When a Mo_i center in zinc-blende AlAs (space group F-43m) is calculated with DD-RSH-CAM (remark: a lower state may be missing; this method missed its lab check), the lowest stable defect charge state is 0.00 e. When the aqueous oxidation of the Si-Si bond of SiH(OSiH3)2-SiH3 (a cluster model of silicon's native oxide) by H2O2 (3 further explicit waters, etchant at 1 mol/L, multistep oxidation) is calculated with PBE0-D3(BJ)/SMD//B3LYP-D4 (remark: this method missed its lab check), the ΔG(separated reactants → reactant complex) at 25 °C is 36.2 kJ mol⁻¹, the Gibbs free energy of the intermediate (adduct) relative to the separated reactants at 25 °C is 67.3 kJ mol⁻¹, the Gibbs free energy change from the separate reactants to transition state 2 (Si–O bond formation, Si–Si and O–O bond rupture, H transfer) at 25 °C is 91.8 kJ mol⁻¹ and the relative Gibbs energy of the post-reaction complex (25 °C, separated reactants as zero) is -494.5 kJ mol⁻¹.